Relaxed structures from a DFT study of these cases:
- N on Si's site with added H near the interface of pseudomorphic Si0.5Ge0.5 on Si(001)
- N on Si's site near the interface of pseudomorphic Si0.5Ge0.5 on Si(001)

They can include metastable forms and reference structures, such as a clean host or a free molecule. Learned potentials proposed many of the starting structures, and made any amorphous part.

A periodic cell (Ge60HNSi179), relaxed in r2SCAN:
241
Lattice="12.174 0 0 0 12.174 0 0 0 33.1968" pbc="T T T"
Ge 7.898 0.59 0.7
Si 11.58 1.811 0.684
Si 3.035 3.017 0.737
Si 6.663 4.261 0.678
Ge 10.336 5.464 0.676
Ge 1.825 6.664 0.722
Si 5.457 7.957 0.695
Ge 9.107 9.154 0.71
Ge 0.616 10.302 0.706
Si 4.258 11.566 0.732
Ge 0.023 0.016 2.119
Si 3.652 1.205 2.119
Ge 7.249 2.451 2.116
Ge 10.996 3.624 2.108
Si 2.414 4.814 2.12
Ge 6.075 6.107 2.062
Ge 9.786 7.313 2.138
Si 1.228 8.493 2.131
Si 4.893 9.759 2.103
Si 8.48 10.958 2.134
Si 1.865 0.612 3.521
Si 5.447 1.79 3.525
Ge 9.129 3.039 3.529
Si 0.629 4.256 3.529
Ge 4.233 5.473 3.508
Ge 7.903 6.726 3.535
Si 11.638 7.878 3.527
Ge 3.059 9.147 3.516
Si 6.685 10.36 3.518
Ge 10.32 11.554 3.517
Si 6.093 0 4.909
Si 0.034 6.066 4.898
Si 3.659 7.306 4.908
Si 7.298 8.563 4.904
Ge 11.005 9.703 4.917
Si 2.478 11.006 4.911
Ge 9.736 1.213 5
Ge 1.234 2.428 4.951
Ge 4.875 3.62 4.952
Ge 8.51 4.872 4.972
Si 7.865 0.618 6.339
Ge 1.858 6.663 6.319
Ge 5.488 7.904 6.295
Ge 9.136 9.092 6.332
Ge 0.66 10.426 6.342
Si 4.281 11.6 6.285
Si 11.59 1.819 6.385
Si 3.051 3.059 6.371
Si 6.704 4.218 6.362
Ge 10.408 5.479 6.357
Si 7.288 2.417 7.732
Si 11.014 3.631 7.739
Ge 1.229 8.532 7.74
Ge 4.878 9.782 7.704
Ge 8.575 10.992 7.734
Si 0.034 0.047 7.797
Ge 3.682 1.222 7.751
Si 2.485 4.856 7.755
Ge 6.108 6.054 7.756
Si 9.744 7.283 7.767
Ge 9.158 3.017 9.097
Si 7.945 6.695 9.13
Si 1.852 0.634 9.173
Si 5.509 1.87 9.158
Ge 0.655 4.249 9.168
Si 4.275 5.445 9.155
Ge 11.557 7.914 9.183
Ge 3.065 9.159 9.18
Ge 6.726 10.372 9.157
Si 10.409 11.554 9.153
Ge 8.542 4.876 10.529
Si 2.445 11.008 10.539
Ge 6.142 0.068 10.583
Ge 9.783 1.187 10.572
Si 1.31 2.436 10.589
Si 4.865 3.649 10.551
Si 0.073 6.096 10.567
Ge 3.705 7.271 10.577
Ge 7.348 8.503 10.57
Si 10.954 9.76 10.565
Ge 10.405 5.515 11.94
Ge 0.636 10.372 11.94
Si 7.971 0.627 12.017
Ge 11.661 1.811 11.988
Si 3.093 3.071 11.993
Ge 6.696 4.229 11.972
Si 1.876 6.645 11.964
Si 5.529 7.894 11.974
Si 9.16 9.189 11.965
Ge 4.253 11.612 11.962
Ge 1.29 8.491 13.332
Ge 4.934 9.737 13.349
Si 3.692 1.265 13.371
Si 7.368 2.428 13.389
Ge 11.012 3.684 13.392
Si 2.49 4.888 13.4
Ge 6.095 6.094 13.426
Ge 9.724 7.351 13.378
Si 8.601 10.989 13.362
Si 0.068 12.155 13.404
Si 9.153 3.103 14.749
Si 10.418 11.571 14.735
Ge 1.912 0.596 14.8
Ge 5.517 1.832 14.799
Si 0.678 4.29 14.765
Si 7.933 6.683 14.815
Ge 11.614 7.94 14.769
Ge 3.122 9.084 14.812
Ge 6.777 10.39 14.783
Si 4.27 5.507 14.851
Ge 9.81 1.267 16.096
Si 11.053 9.788 16.127
Si 6.14 0.005 16.225
Ge 1.268 2.479 16.188
Si 4.899 3.683 16.185
Si 8.544 4.87 16.174
Ge 0.045 6.081 16.201
Ge 7.354 8.519 16.226
Si 3.733 7.324 16.286
Ge 2.575 10.926 16.282
Si 7.991 0.667 17.484
Si 6.718 4.261 17.549
Si 9.276 9.148 17.487
Si 11.6 1.857 17.563
Si 3.111 3.063 17.575
Si 10.339 5.482 17.57
Si 1.882 6.707 17.597
Si 0.647 10.36 17.567
Si 5.537 7.996 17.721
Si 4.435 11.525 17.724
Si 8.771 11.043 18.734
Si 0.076 0.035 18.903
Si 3.697 1.224 18.925
Si 7.322 2.416 18.906
Si 10.95 3.662 18.927
Si 2.456 4.862 18.942
Si 6.095 6.068 18.929
Si 9.738 7.337 18.913
Si 1.214 8.523 18.928
Si 5.009 9.774 19.306
H 7.629 10.639 19.567
Si 10.434 11.628 20.247
Si 1.873 0.608 20.283
Si 5.546 1.648 20.281
Si 9.103 3.1 20.279
Si 0.606 4.259 20.282
Si 4.286 5.409 20.304
Si 7.841 6.865 20.27
Si 11.555 7.919 20.286
Si 3.01 9.096 20.332
N 6.078 10.131 20.751
Si 7 8.764 21.548
Si 6 11.783 21.545
Si 9.695 1.228 21.614
Si 1.197 2.418 21.635
Si 4.892 3.53 21.635
Si 8.464 4.967 21.618
Si 12.142 6.08 21.64
Si 10.896 9.76 21.612
Si 3.61 7.237 21.666
Si 2.373 10.929 21.666
Si 7.838 0.472 22.882
Si 8.979 9.193 22.883
Si 11.523 1.819 22.987
Si 3.027 3.015 22.993
Si 6.677 4.24 22.983
Si 10.301 5.486 22.984
Si 1.779 6.667 23.015
Si 5.405 7.885 23.028
Si 0.533 10.338 23.007
Si 4.195 11.519 23.026
Si 7.26 2.35 24.268
Si 10.914 3.648 24.341
Si 9.64 7.341 24.273
Si 3.619 1.198 24.361
Si 2.404 4.84 24.358
Si 6.052 6.053 24.357
Si 1.167 8.511 24.356
Si 4.803 9.705 24.391
Si 8.49 10.946 24.361
Si 12.127 12.172 24.362
Si 1.788 0.596 25.716
Si 5.457 1.806 25.695
Si 9.081 2.987 25.666
Si 0.567 4.245 25.709
Si 4.223 5.459 25.718
Si 7.878 6.682 25.698
Si 11.482 7.919 25.673
Si 2.981 9.111 25.74
Si 6.655 10.327 25.713
Si 10.31 11.555 25.724
Si 8.487 4.832 27.036
Si 12.118 6.088 27.045
Si 9.706 1.206 27.078
Si 1.185 2.426 27.075
Si 4.849 3.631 27.066
Si 3.61 7.283 27.081
Si 7.271 8.502 27.071
Si 10.919 9.727 27.077
Si 2.395 10.95 27.084
Si 6.058 12.159 27.07
Si 7.88 0.595 28.436
Si 11.539 1.814 28.437
Si 3.02 3.031 28.428
Si 6.673 4.244 28.427
Si 10.31 5.449 28.414
Si 1.775 6.686 28.426
Si 5.444 7.893 28.43
Si 9.094 9.116 28.437
Si 0.575 10.338 28.438
Si 4.231 11.556 28.433
Si 3.629 1.209 29.796
Si 7.279 2.421 29.801
Si 10.938 3.641 29.796
Si 2.411 4.863 29.787
Si 6.061 6.069 29.791
Si 9.705 7.28 29.784
Si 1.193 8.518 29.796
Si 4.847 9.725 29.785
Si 8.496 10.948 29.8
Si 12.158 12.167 29.801
Si 11.537 7.9 31.141
Si 1.817 0.595 31.17
Si 5.448 1.821 31.166
Si 9.113 3.027 31.156
Si 0.6 4.242 31.155
Si 4.237 5.47 31.161
Si 7.88 6.683 31.156
Si 3.029 9.122 31.156
Si 6.665 10.339 31.153
Si 10.333 11.561 31.153
Si 9.754 1.214 32.522
Si 1.224 2.426 32.534
Si 4.833 3.643 32.537
Si 8.476 4.847 32.507
Si 12.17 6.081 32.489
Si 3.658 7.31 32.522
Si 7.268 8.514 32.514
Si 10.941 9.733 32.498
Si 2.46 10.949 32.53
Si 6.045 12.159 32.517

A periodic cell (Ge60HNSi179), relaxed in r2SCAN:
241
Lattice="12.174 0 0 0 12.174 0 0 0 33.1968" pbc="T T T"
Ge 7.905 0.608 0.695
Si 11.585 1.832 0.679
Si 3.038 3.034 0.733
Si 6.664 4.28 0.677
Ge 10.339 5.484 0.674
Ge 1.828 6.683 0.721
Si 5.459 7.978 0.695
Ge 9.114 9.176 0.709
Ge 0.627 10.327 0.705
Si 4.264 11.585 0.728
Ge 0.022 0.033 2.116
Si 3.648 1.217 2.116
Ge 7.245 2.463 2.112
Ge 10.992 3.638 2.105
Si 2.411 4.826 2.117
Ge 6.069 6.12 2.061
Ge 9.781 7.327 2.137
Si 1.225 8.508 2.129
Si 4.888 9.773 2.102
Si 8.477 10.973 2.132
Si 1.862 0.615 3.52
Si 5.444 1.792 3.522
Ge 9.125 3.043 3.526
Si 0.625 4.259 3.526
Ge 4.228 5.475 3.508
Ge 7.897 6.73 3.534
Si 11.635 7.882 3.524
Ge 3.056 9.149 3.515
Si 6.681 10.364 3.517
Ge 10.318 11.559 3.513
Ge 1.224 2.426 4.947
Si 0.024 6.063 4.895
Si 3.647 7.303 4.909
Si 7.285 8.561 4.905
Ge 10.991 9.7 4.912
Si 2.464 11 4.911
Si 6.08 12.17 4.906
Ge 9.725 1.211 4.995
Ge 4.865 3.616 4.95
Ge 8.498 4.871 4.97
Si 7.854 0.605 6.333
Ge 1.846 6.649 6.319
Ge 5.476 7.892 6.297
Ge 9.125 9.08 6.33
Ge 0.646 10.405 6.342
Si 4.267 11.585 6.283
Si 11.58 1.806 6.379
Si 3.041 3.044 6.369
Si 6.692 4.207 6.362
Ge 10.397 5.467 6.354
Ge 3.66 1.2 7.749
Si 7.273 2.398 7.726
Si 10.997 3.613 7.733
Ge 1.204 8.506 7.746
Ge 4.853 9.764 7.707
Ge 8.554 10.976 7.73
Si 0.012 0.025 7.789
Si 2.469 4.835 7.753
Ge 6.087 6.037 7.76
Si 9.725 7.266 7.765
Si 5.493 1.839 9.148
Ge 9.144 2.987 9.091
Si 7.929 6.67 9.13
Si 10.39 11.527 9.148
Si 1.826 0.598 9.167
Ge 0.638 4.216 9.165
Si 4.253 5.419 9.157
Ge 11.532 7.875 9.195
Ge 3.038 9.131 9.185
Ge 6.706 10.345 9.153
Si 4.844 3.609 10.539
Ge 8.527 4.842 10.521
Si 2.408 10.975 10.545
Ge 6.118 0.036 10.579
Ge 9.759 1.154 10.57
Si 1.274 2.391 10.581
Si 0.043 6.044 10.578
Ge 3.667 7.239 10.584
Ge 7.32 8.473 10.568
Si 10.926 9.73 10.562
Si 7.949 0.582 12.013
Ge 11.632 1.764 11.999
Si 3.064 3.013 11.963
Ge 6.682 4.179 11.951
Ge 10.384 5.433 11.96
Si 1.835 6.609 11.977
Si 5.498 7.853 11.969
Si 9.136 9.149 11.961
Ge 0.595 10.339 11.951
Ge 4.227 11.571 11.954
Ge 4.899 9.695 13.344
Si 3.657 1.219 13.359
Si 7.345 2.382 13.382
Ge 10.959 3.593 13.446
Si 2.446 4.811 13.365
Ge 6.067 6.034 13.396
Ge 9.714 7.297 13.353
Ge 1.235 8.46 13.351
Si 8.575 10.943 13.364
Si 0.02 12.113 13.432
Ge 1.883 0.555 14.799
Ge 5.49 1.791 14.769
Si 9.096 2.974 14.823
Si 0.655 4.227 14.768
Si 4.23 5.411 14.789
Si 7.929 6.598 14.758
Ge 11.557 7.904 14.8
Ge 3.081 9.053 14.809
Ge 6.75 10.335 14.773
Si 10.367 11.517 14.777
Ge 9.684 1.112 16.246
Ge 1.221 2.417 16.206
Si 4.866 3.622 16.168
Si 8.528 4.812 16.161
Ge 0.041 6.034 16.189
Si 3.677 7.215 16.187
Ge 7.352 8.422 16.151
Si 10.979 9.746 16.188
Si 6.088 12.142 16.19
Ge 2.528 10.896 16.296
Si 6.702 4.192 17.52
Si 10.351 5.404 17.537
Si 5.505 7.824 17.533
Si 9.181 9.066 17.538
Si 11.544 1.78 17.587
Si 3.083 3.011 17.575
Si 1.876 6.677 17.581
Si 0.603 10.326 17.589
Si 7.82 0.443 17.677
Si 4.424 11.492 17.694
Si 7.271 2.379 18.926
Si 10.945 3.611 18.928
Si 2.461 4.844 18.932
Si 6.122 6.015 18.89
Si 9.819 7.253 18.882
Si 1.335 8.539 18.93
Si 12.071 12.119 18.946
Si 3.651 1.18 18.95
Si 5.259 9.638 19.013
Si 8.267 10.642 19.014
N 6.906 9.711 19.811
Si 7.96 6.66 20.218
Si 1.769 0.592 20.277
Si 5.421 1.925 20.316
Si 9.103 3.021 20.273
Si 0.607 4.255 20.271
Si 4.272 5.518 20.279
Si 11.635 7.916 20.263
Si 3.222 9.195 20.278
Si 10.171 11.486 20.284
H 6.381 11.278 20.978
Si 7.267 8.648 21.257
Si 9.695 1.202 21.64
Si 1.203 2.437 21.637
Si 8.522 4.865 21.627
Si 0.009 6.089 21.631
Si 3.648 7.339 21.632
Si 10.966 9.736 21.623
Si 2.459 10.981 21.637
Si 4.842 3.732 21.669
Si 6.001 0.25 21.819
Si 5.522 8.05 22.847
Si 9.031 9.204 22.842
Si 11.537 1.839 22.981
Si 3.014 3.085 23.006
Si 6.691 4.323 23.002
Si 10.336 5.506 22.978
Si 1.82 6.726 22.99
Si 0.613 10.371 22.977
Si 7.902 0.717 23.075
Si 4.195 11.66 23.07
Si 12.163 0.024 24.345
Si 10.942 3.682 24.346
Si 6.104 6.21 24.279
Si 9.666 7.373 24.265
Si 1.202 8.552 24.343
Si 4.867 9.789 24.32
Si 8.495 10.989 24.321
Si 3.603 1.295 24.412
Si 7.299 2.533 24.411
Si 2.42 4.914 24.358
Si 1.784 0.659 25.74
Si 5.463 1.882 25.734
Si 9.135 3.104 25.744
Si 0.589 4.302 25.711
Si 4.274 5.554 25.663
Si 7.903 6.749 25.693
Si 11.51 7.964 25.659
Si 3.041 9.163 25.688
Si 6.682 10.384 25.699
Si 10.327 11.586 25.692
Si 12.132 6.14 27.045
Si 6.076 0.036 27.067
Si 9.728 1.244 27.068
Si 1.189 2.487 27.09
Si 4.867 3.726 27.06
Si 8.514 4.93 27.08
Si 3.639 7.344 27.057
Si 7.292 8.562 27.066
Si 10.937 9.771 27.063
Si 2.428 10.989 27.058
Si 7.901 0.638 28.431
Si 11.547 1.858 28.443
Si 3.038 3.098 28.422
Si 6.689 4.301 28.437
Si 10.336 5.524 28.442
Si 1.802 6.737 28.408
Si 5.465 7.94 28.422
Si 9.115 9.165 28.434
Si 0.602 10.377 28.417
Si 4.25 11.597 28.425
Si 0.004 0.028 29.79
Si 3.645 1.257 29.779
Si 7.29 2.462 29.795
Si 10.941 3.685 29.799
Si 2.418 4.914 29.785
Si 6.07 6.119 29.796
Si 9.721 7.341 29.803
Si 1.208 8.558 29.786
Si 4.86 9.765 29.78
Si 8.511 10.99 29.798
Si 11.557 7.944 31.147
Si 3.041 9.155 31.15
Si 6.678 10.371 31.15
Si 10.351 11.594 31.147
Si 1.834 0.632 31.158
Si 5.459 1.852 31.159
Si 9.118 3.063 31.157
Si 0.608 4.278 31.151
Si 4.245 5.507 31.162
Si 7.891 6.722 31.161
Si 6.051 0.012 32.512
Si 9.76 1.242 32.517
Si 1.229 2.454 32.527
Si 4.836 3.67 32.532
Si 8.476 4.877 32.508
Si 12.172 6.111 32.488
Si 3.66 7.34 32.522
Si 7.272 8.546 32.517
Si 10.952 9.768 32.502
Si 2.468 10.98 32.522

A periodic cell (Ge60HNSi179, charge +1, net moment 1 μB), relaxed in r2SCAN:
241
Lattice="12.174 0 0 0 12.174 0 0 0 33.1968" pbc="T T T"
Ge 7.91 0.584 0.693
Si 11.59 1.808 0.677
Si 3.046 3.012 0.735
Si 6.68 4.252 0.673
Ge 10.347 5.461 0.665
Ge 1.834 6.66 0.715
Si 5.465 7.953 0.688
Ge 9.116 9.152 0.699
Ge 0.623 10.298 0.699
Si 4.265 11.56 0.73
Ge 0.023 0.013 2.113
Si 3.651 1.2 2.117
Ge 7.25 2.443 2.114
Ge 10.995 3.623 2.103
Si 2.413 4.811 2.114
Ge 6.074 6.099 2.054
Ge 9.784 7.31 2.13
Si 1.225 8.489 2.125
Si 4.89 9.753 2.1
Si 8.478 10.953 2.129
Si 1.857 0.614 3.516
Si 5.441 1.792 3.521
Ge 9.124 3.044 3.522
Si 0.623 4.26 3.522
Ge 4.228 5.476 3.5
Ge 7.897 6.729 3.525
Si 11.631 7.881 3.518
Ge 3.051 9.149 3.509
Si 6.677 10.363 3.512
Ge 10.313 11.56 3.507
Si 6.075 0.001 4.907
Ge 1.218 2.432 4.947
Ge 4.856 3.623 4.948
Si 0.018 6.071 4.893
Si 3.642 7.309 4.904
Si 7.281 8.566 4.901
Ge 10.988 9.709 4.909
Si 2.46 11.006 4.909
Ge 9.719 1.217 4.997
Ge 8.49 4.878 4.971
Si 7.843 0.629 6.331
Ge 10.386 5.491 6.349
Ge 1.838 6.671 6.315
Ge 5.466 7.915 6.291
Ge 9.117 9.104 6.321
Ge 0.637 10.431 6.337
Si 4.257 11.607 6.282
Si 11.569 1.828 6.377
Si 3.029 3.066 6.367
Si 6.676 4.233 6.358
Si 7.254 2.431 7.728
Si 10.982 3.643 7.734
Ge 1.196 8.538 7.743
Ge 4.843 9.791 7.709
Ge 8.543 11.003 7.73
Si 0.002 0.056 7.792
Ge 3.648 1.228 7.754
Si 2.454 4.865 7.756
Ge 6.069 6.071 7.762
Si 9.714 7.298 7.763
Ge 9.119 3.04 9.084
Si 7.912 6.719 9.122
Si 10.374 11.571 9.145
Si 1.81 0.645 9.173
Si 5.473 1.885 9.152
Ge 0.618 4.262 9.164
Si 4.23 5.47 9.161
Ge 11.52 7.926 9.186
Ge 3.024 9.173 9.186
Ge 6.691 10.389 9.152
Si 4.823 3.669 10.545
Ge 8.507 4.903 10.524
Si 2.391 11.021 10.549
Ge 6.097 0.084 10.585
Ge 9.729 1.208 10.559
Si 1.255 2.449 10.59
Si 0.029 6.104 10.575
Ge 3.641 7.293 10.603
Ge 7.303 8.523 10.573
Si 10.909 9.779 10.565
Ge 10.363 5.524 11.949
Si 7.927 0.647 12.011
Ge 11.591 1.831 11.981
Si 3.039 3.102 11.975
Ge 6.657 4.261 11.952
Si 1.798 6.679 11.998
Si 5.479 7.917 11.974
Si 9.115 9.213 11.962
Ge 0.577 10.39 11.954
Ge 4.203 11.635 11.957
Si 12.14 0.003 13.406
Si 3.627 1.3 13.351
Si 7.326 2.466 13.369
Ge 10.95 3.69 13.415
Si 2.437 4.907 13.406
Ge 6.05 6.116 13.419
Ge 9.687 7.377 13.372
Ge 1.183 8.523 13.393
Ge 4.871 9.761 13.351
Si 8.546 11.009 13.368
Ge 1.814 0.654 14.745
Ge 5.462 1.897 14.747
Si 9.09 3.1 14.777
Si 0.622 4.316 14.771
Si 4.223 5.541 14.841
Si 7.903 6.7 14.784
Ge 3.055 9.114 14.815
Ge 6.718 10.419 14.777
Si 10.338 11.577 14.782
Ge 11.488 8.002 14.863
Si 6.047 0.075 16.158
Ge 9.706 1.252 16.156
Ge 1.192 2.498 16.196
Si 4.856 3.722 16.177
Si 8.519 4.909 16.162
Ge 0.013 6.114 16.212
Ge 7.313 8.525 16.188
Ge 2.406 10.985 16.205
Si 3.702 7.357 16.286
Si 10.857 9.835 16.287
Si 7.842 0.671 17.531
Si 6.685 4.344 17.523
Si 4.259 11.647 17.542
Si 11.528 1.847 17.579
Si 3.052 3.108 17.553
Si 10.319 5.5 17.567
Si 1.862 6.746 17.595
Si 0.561 10.375 17.591
Si 5.527 8.053 17.686
Si 9.019 9.218 17.694
Si 3.592 1.268 18.898
Si 7.265 2.505 18.88
Si 10.93 3.672 18.931
Si 2.446 4.906 18.936
Si 6.117 6.141 18.942
Si 9.762 7.34 18.942
Si 1.311 8.586 18.942
Si 12.046 12.164 18.941
Si 5.115 10.045 19.018
Si 8.128 11.05 19.018
N 6.483 10.966 19.816
Si 5.444 1.864 20.231
Si 1.763 0.599 20.262
Si 9.117 2.999 20.273
Si 0.609 4.262 20.274
Si 4.288 5.494 20.284
Si 7.98 6.607 20.309
Si 11.629 7.923 20.283
Si 3.208 9.216 20.286
Si 10.161 11.508 20.285
H 7.019 9.419 20.987
Si 6.126 12.038 21.26
Si 9.736 1.186 21.639
Si 1.21 2.428 21.629
Si 4.872 3.655 21.638
Si 0.017 6.08 21.643
Si 3.692 7.321 21.638
Si 10.929 9.714 21.634
Si 2.421 10.96 21.632
Si 8.551 4.792 21.659
Si 7.398 8.271 21.823
Si 4.361 11.491 22.844
Si 7.867 0.468 22.854
Si 11.571 1.796 22.99
Si 3.054 3.013 22.98
Si 6.708 4.202 23.003
Si 10.376 5.435 23.006
Si 1.856 6.683 22.984
Si 0.598 10.326 22.979
Si 5.491 7.803 23.071
Si 9.199 9.035 23.076
Si 3.724 1.148 24.264
Si 7.288 2.313 24.279
Si 2.449 4.839 24.346
Si 1.222 8.498 24.345
Si 4.896 9.704 24.318
Si 8.524 10.904 24.326
Si 0.009 12.145 24.346
Si 10.971 3.608 24.359
Si 6.094 5.99 24.411
Si 9.79 7.225 24.417
Si 1.879 0.562 25.655
Si 5.489 1.772 25.691
Si 9.118 2.964 25.666
Si 0.627 4.228 25.711
Si 4.258 5.414 25.743
Si 7.929 6.638 25.738
Si 11.606 7.867 25.746
Si 3.062 9.111 25.686
Si 6.706 10.307 25.7
Si 10.348 11.534 25.696
Si 1.257 2.388 27.04
Si 9.747 1.177 27.067
Si 4.878 3.586 27.078
Si 8.525 4.79 27.063
Si 0.028 6.042 27.095
Si 3.659 7.277 27.058
Si 7.311 8.482 27.07
Si 10.96 9.71 27.067
Si 2.45 10.928 27.053
Si 6.095 12.131 27.063
Si 7.916 0.575 28.427
Si 11.593 1.792 28.407
Si 3.055 3 28.438
Si 6.702 4.21 28.436
Si 10.354 5.426 28.424
Si 1.848 6.671 28.443
Si 5.481 7.877 28.425
Si 9.133 9.101 28.432
Si 0.62 10.33 28.416
Si 4.268 11.534 28.426
Si 3.657 1.18 29.799
Si 7.306 2.391 29.804
Si 10.979 3.611 29.786
Si 2.458 4.841 29.794
Si 6.086 6.048 29.785
Si 9.734 7.263 29.78
Si 1.224 8.508 29.786
Si 4.872 9.705 29.781
Si 8.524 10.931 29.795
Si 0.02 12.152 29.787
Si 9.144 3.009 31.146
Si 0.63 4.232 31.149
Si 7.904 6.671 31.148
Si 11.563 7.894 31.132
Si 6.688 10.326 31.148
Si 10.361 11.552 31.14
Si 1.839 0.582 31.168
Si 5.471 1.801 31.167
Si 4.271 5.454 31.168
Si 3.051 9.113 31.152
Si 9.771 1.2 32.517
Si 1.242 2.417 32.531
Si 4.853 3.626 32.539
Si 8.494 4.832 32.496
Si 0.011 6.072 32.479
Si 3.671 7.298 32.516
Si 7.28 8.501 32.507
Si 10.956 9.725 32.489
Si 2.473 10.937 32.529
Si 6.058 12.142 32.516
